crystal	space group	system	theory	remark	surface energy σ [J/m²]
pyrite-type plumbic oxide(311) surface	Pa3̄	-	DFT-r2SCAN	-	0.85
L12 Ni₃Ge(211) surface	-	-	DFT-r2SCAN	-	2.12
ZnBaI₄(100) surface	P2₁/c	-	DFT-r2SCAN	-	0.08
trifluoramine (NF₃)	I4̄3m	(411) surface plane	r²SCAN+rVV10	-	0.05
TaTiB₂(112) surface	Pmc2₁	-	DFT-PBEsol	-	3.52
ordered Hg₀.₂₅Zn₀.₇₅Te(110) surface	I4̄2m	-	r²SCAN+rVV10	-	0.39
FeAsSe(100) surface	P2₁/c	non-spin-polarized	DFT-r2SCAN	-	0.96
Hf₅PtBa₆O₁₈(101̄7) surface	R3̄m	-	DFT-r2SCAN	may be polar	1.23